Calculated properties

When an O atom (bonded to 1 In, 1 Ga and 2 Zn; 3.44 Å from the defect) at interstitial H (charge +1; as a hydroxyl; nearest metals Zn at 2.5 Å, Zn at 2.5 Å, In at 2.7 Å, In at 2.7 Å and In at 2.7 Å) in amorphous InGaZnO_x (In/Ga/Zn molar ratio 1/1/2) is calculated with HSE06 on r²SCAN geometries (remark: such values missed their lab check; a learned potential made the glass; includes a lasting rearrangement of the glass), the ¹⁷O quadrupolar coupling constant C_Q is 3.85 MHz.
We ran r²SCAN with semicore states on an O atom (bonded to 4 In at 2.05 to 2.23 Å) in amorphous In-Zn mixed oxide with a molar In-to-Zn ratio of 2:1 (defect-free, quenched sample 8) (remark: such values missed their lab check; a learned potential made the glass; the sign means little, as η is near 1) and found that its ¹⁷O quadrupolar coupling constant C_Q is 1.84 MHz.
We ran LAK on r²SCAN geometries on an O atom (bonded to 3 In and 1 Zn; 3.95 Å from the defect) at interstitial H (charge -1; as H on metal; nearest metals Zn at 1.6 Å, In at 1.9 Å, Ga at 3.4 Å, Zn at 3.5 Å and Zn at 3.5 Å) in amorphous InGaZnO_x (In/Ga/Zn molar ratio 2/1/2) (remark: such values missed their lab check; a learned potential made the glass; usually not the lowest form at this charge) and found that its ¹⁷O quadrupolar coupling constant C_Q is -2.30 MHz.
When an O atom (bonded to 1 Ga and 3 Zn; 3.38 Å from the defect) at an O vacancy (charge 0; the missing O was bonded to 2 Ga and 2 Zn; nearest metals Zn at 2.1 Å, Ga at 2.2 Å, Ga at 2.2 Å, Zn at 2.3 Å and Ga at 3.5 Å) in amorphous Ga-Zn mixed oxide with a molar Ga-to-Zn ratio of 2:1 is calculated with DFT-r2SCAN (remark: such values missed their lab check; a learned potential made the glass; the sign means little, as η is near 1), the ¹⁷O quadrupolar coupling constant C_Q is 1.23 MHz and the asymmetry parameter of the nuclear quadrupole interaction is 1.
When an O atom (bonded to 4 In at 2.09 to 2.34 Å) in amorphous In2O3 (defect-free, quenched sample 7) is calculated with r²SCAN with semicore states (remark: such values missed their lab check; a learned potential made the glass), the ¹⁷O quadrupolar coupling constant C_Q is -2.07 MHz.
We ran LAK on r²SCAN geometries on an O atom (bonded to 1 In, 1 Ga and 1 Zn at 1.81 to 2.08 Å) in amorphous In-Ga-Zn oxide (In:Ga:Zn = 2:3:1) (defect-free, quenched sample 7) (remark: such values missed their lab check; a learned potential made the glass) and found that its ¹⁷O quadrupolar coupling constant C_Q is -4.99 MHz.
We ran HSE06 on r²SCAN geometries on an O atom (bonded to 3 Ga; 3.39 Å from the defect) at an O vacancy with one H 2.4 Å away (charge -1; as H on metal; the missing O was bonded to 4 Ga; the metals nearest to the vacant site are Ga at 1.2 Å, Ga at 1.5 Å, Ga at 3.2 Å, Ga at 3.4 Å and Ga at 3.4 Å) in non-crystalline Ga2O3 (remark: such values missed their lab check; a learned potential made the glass; metals trap two of the electrons) and found that its ¹⁷O quadrupolar coupling constant C_Q is 5.01 MHz.
We ran r²SCAN with semicore states on an O atom (bonded to 2 In and 2 Zn at 1.87 to 2.17 Å) in amorphous In-Zn mixed oxide with a molar In-to-Zn ratio of 1:2 (defect-free, quenched sample 4) (remark: such values missed their lab check; a learned potential made the glass) and found that its ¹⁷O quadrupolar coupling constant C_Q is 0.97 MHz.